Simulation summary

## orthorhombic TiLa₂O₅
r2SCAN+U results
formation energy: -3.72 eV/atom

## Hf₂B₂O₇ [P4₁2₁2, #92]
r2SCAN meta-GGA results
formation energy: -3.14 eV/atom